Computed values

compound  symmetry  method  equilibrium crystal shape (ECS) elongation  flatness of the equilibrium crystal habit  percentage of total facet area from the dominant form in the equilibrium morphology [%]  ⟨γ⟩_Wulff [J/m²]  formation energy of a 5 nm nanoparticle [eV per atom]  degree of sphericity of the equilibrium crystal habit
Hg3SeS2  Cc  r2SCAN+rVV10  1.05  1.01  29  0.347  -0.132  0.92